Computed values

LAK on r2SCAN geometries gives a Ga atom (neighbours O at 1.80, 1.88 and 1.92 Å; H at 1.63 Å; nearest metal In at 2.97 Å; 1.63 Å from the defect) at interstitial H (charge -1; as H on metal; nearest metals Ga at 1.6 Å, In at 2.0 Å, Zn at 3.0 Å, Ga at 3.1 Å and In at 3.5 Å) in amorphous In-Ga-Zn-O (In:Ga:Zn = 2:3:1) (remark: such values missed their lab check; a learned potential made the glass; usually not the lowest form at this charge; includes a lasting rearrangement of the glass) a C_Q (e²qQ/h) of ⁷¹Ga of 23.9 MHz and a ηQ of 0.74.
LAK on r2SCAN geometries predicts that a Ga atom (bonded to 4 O; 3.10 Å from the defect) at an O vacancy with one H 3.7 Å away (charge -1; as H on metal; the missing O was bonded to 1 In and 2 Ga; the metals nearest to the vacant site are In at 1.5 Å, In at 2.0 Å, In at 2.4 Å, In at 3.3 Å and Ga at 3.3 Å) in amorphous In-Ga oxide (In:Ga = 1:1) (remark: such values missed their lab check; a learned potential made the glass; it may ionize in a larger cell; metals trap two of the electrons, and in HSE06 such forms are almost never as stable as charge +1) has a C_Q (e²qQ/h) of ⁷¹Ga of -8.7 MHz.
LAK on r2SCAN geometries gives a Ga atom (bonded to 5 O; 3.56 Å from the defect) at interstitial H (charge +1; as a hydroxyl; nearest metals Ga at 2.3 Å, Ga at 2.8 Å, Ga at 2.9 Å, Zn at 2.9 Å and Ga at 3.1 Å) in amorphous Ga-Zn oxide (Ga:Zn = 5:1) (remark: such values missed their lab check; a learned potential made the glass) a C_Q (e²qQ/h) of ⁷¹Ga of 25.2 MHz.
HSE06 on r2SCAN geometries gives a Ga atom (with a share of the trapped electrons; neighbours O at 1.84 and 1.84 Å; H at 1.79 Å; nearest metal Ga at 2.31 Å; 1.44 Å from the defect) at an O vacancy holding one H (charge -1; as H on metal; the missing O was bonded to 2 Ga and 1 Zn; nearest metals Ga at 1.4 Å, Ga at 2.0 Å, Zn at 2.0 Å, Ga at 3.3 Å and Ga at 3.5 Å) in gallium zinc oxide (amorphous, 1 Ga per 1 Zn) (remark: such values missed their lab check; a learned potential made the glass; metals trap two of the electrons; includes a lasting rearrangement of the glass; the sign means little, as η is near 1) a C_Q (e²qQ/h) of ⁷¹Ga of 34.5 MHz and a ηQ of 0.97.
HSE06 on r2SCAN geometries predicts that a Ga atom (bonded to 4 O; 3.40 Å from the defect) (the higher in coupling of 2 such) at an O vacancy (charge +2; the missing O was bonded to 1 In, 1 Ga and 1 Zn; nearest metals Ga at 1.9 Å, Zn at 2.1 Å, In at 3.0 Å, In at 3.1 Å and In at 3.4 Å) in amorphous In-Ga-Zn-O (In:Ga:Zn = 1:2:1) (remark: such values missed their lab check; a learned potential made the glass; the structure isn't a minimum in HSE06; includes a lasting rearrangement of the glass) has a C_Q (e²qQ/h) of ⁷¹Ga of 21.2 MHz.
HSE06 on r2SCAN geometries predicts that a Ga atom (bonded to 5 O; to 4 O without the defect; 3.15 Å from the defect) at an O vacancy holding one H (charge -1; as H on metal; the missing O was bonded to 1 In and 3 Ga; nearest metals Ga at 1.8 Å, Ga at 2.0 Å, In at 2.5 Å, Ga at 2.5 Å and Ga at 3.1 Å) in amorphous In-Ga-Zn oxide (In:Ga:Zn = 1:4:1) (remark: such values missed their lab check; a learned potential made the glass; metals trap two of the electrons, and in HSE06 such forms are almost never as stable as charge +1) has a C_Q (e²qQ/h) of ⁷¹Ga of 12.3 MHz.
LAK on r2SCAN geometries gives a Ga atom (bonded to 4 O; 3.19 Å from the defect) at an O vacancy holding two H (charge 0; as two H on metals; the missing O was bonded to 1 In and 2 Ga; nearest metals Ga at 2.0 Å, Ga at 2.2 Å, In at 2.3 Å, Ga at 2.8 Å and Ga at 3.5 Å) in indium gallium oxide (amorphous, 1 In per 2 Ga) (remark: such values missed their lab check; a learned potential made the glass; the sign means little, as η is near 1) a C_Q (e²qQ/h) of ⁷¹Ga of 21.2 MHz.
DFT (r2SCAN) gives a Ga atom (bonded to 4 O; 3.13 Å from the defect) at an O vacancy with one H 2.1 Å away (charge -1; as H on metal; the missing O was bonded to 3 Ga; the metals nearest to the vacant site are Ga at 1.4 Å, Ga at 1.6 Å, Ga at 2.2 Å, Ga at 3.2 Å and Ga at 3.6 Å) in amorphous Ga2O3 (remark: such values missed their lab check; a learned potential made the glass; metals trap two of the electrons) a C_Q (e²qQ/h) of ⁷¹Ga of 30.1 MHz and a ηQ of 0.28.
r2SCAN with semicore states predicts that a Ga atom (bonded to 5 O at 1.89 to 2.00 Å) in indium gallium oxide (amorphous, 1 In per 5 Ga) (pristine structure from quench run 6) (remark: such values missed their lab check; a learned potential made the glass) has a C_Q (e²qQ/h) of ⁷¹Ga of 13.9 MHz.
LAK on r2SCAN geometries predicts that a Ga atom (bonded to 4 O; 3.61 Å from the defect) at an O vacancy with one H 2.8 Å away (charge -1; as H on metal; the missing O was bonded to 2 Ga and 2 Zn; the metals nearest to the vacant site are Ga at 1.5 Å, Ga at 1.6 Å, Zn at 2.5 Å, Zn at 2.8 Å and Ga at 3.6 Å) in low-density a-InGaZnO4 model with ρ = 5.24 g·cm⁻³ (remark: such values missed their lab check; a learned potential made the glass; metals trap two of the electrons, and in HSE06 such forms are almost never as stable as charge +1) has a C_Q (e²qQ/h) of ⁷¹Ga of -14.3 MHz.
HSE06 on r2SCAN geometries gives a Ga atom (with a share of the trapped electrons; neighbours O at 1.89, 1.91 and 1.94 Å; nearest metal Ga at 2.72 Å; 1.71 Å from the defect) at an O vacancy (charge 0; the missing O was bonded to 2 Ga and 1 Zn; nearest metals Ga at 1.5 Å, Ga at 1.7 Å, Zn at 2.6 Å, Zn at 3.2 Å and Ga at 3.6 Å) in amorphous Ga-Zn oxide (Ga:Zn = 2:1) (remark: such values missed their lab check; a learned potential made the glass; the sign means little, as η is near 1) a C_Q (e²qQ/h) of ⁷¹Ga of 17.4 MHz and a ηQ of 0.84.
LAK on r2SCAN geometries predicts that a Ga atom (bonded to 4 O at 1.83 to 1.91 Å) in amorphous In-Ga-Zn-O (In:Ga:Zn = 3:2:1) (pristine structure from quench run 4) (remark: such values missed their lab check; a learned potential made the glass) has a C_Q (e²qQ/h) of ⁷¹Ga of 25.7 MHz.
LAK on r2SCAN geometries gives a Ga atom (bonded to 4 O at 1.83 to 1.87 Å) in indium gallium oxide (amorphous, 2 In per 1 Ga) (pristine structure from quench run 8) (remark: such values missed their lab check; a learned potential made the glass) a C_Q (e²qQ/h) of ⁷¹Ga of 14.8 MHz.